First-principles data

formula	space group	theory	result
monoclinic Au5Ba8	C2/m	DFT (r2SCAN)	crystal density 5.80 g/cm³; E_compound − E_competing phases 16 meV atom⁻¹; cohesive energy of the solid 3.19 eV atom⁻¹; electronic density of states at the Fermi level N(EF) 0.80 per eV per atom
orthorhombic AsPO4	Pnma	r2SCAN+rVV10	bulk elastic modulus 44 GPa
hexagonal TlPdEr	P-62m	DFT (r2SCAN)	bulk elastic modulus 96 GPa
triclinic TcIn31Te16S32	P1	r2SCAN+rVV10	crystal density 4.52 g/cm³; E_compound − E_competing phases 69 meV atom⁻¹; cohesive energy of the solid 3.43 eV atom⁻¹